First-principles data

| formula | space group | system | method | remark | mean lateral strain ε_lat [%] |
|---|---|---|---|---|---|
| MgZn4O5 | I-4m2 | -2.25% uniaxial strain along [001] | r²SCAN | - | 1.007 |
| Ti6NbN7 | R-3m | -0.75% uniaxial strain along [0001] | GGA-PBE | - | 0.213 |
| ordered GaP0.8As0.2 | R3m, rhombohedral | under uniaxial strain of +1.6% in the [1-100] direction | GGA-PBEsol | - | -0.356 |
| Cs3CuO (cesium copper oxide) | P63/mmc, hexagonal | under uniaxial strain of +1% in the [1-100] direction | GGA-PBEsol | doubtful | -0.244 |
| Ge3Si5C5Sn3 | P3m1 | -1% uniaxial strain along [1-100] | rev-vdW-DF2 | - | 0.244 |
| NiGa2O4 (nickel gallium oxide) | R3m, rhombohedral | under uniaxial strain of +2.25% in the [0001] direction | GGA-PBE | - | -0.565 |
| ordered Sn0.125Ge0.625Si0.25 | P3m1, trigonal | under uniaxial strain of -1% in the [0001] direction | r²SCAN | - | 0.152 |
| ZrHf2CN2 | P-3m1, trigonal | under uniaxial strain of +2% in the [0001] direction | GGA-PBEsol | - | -0.501 |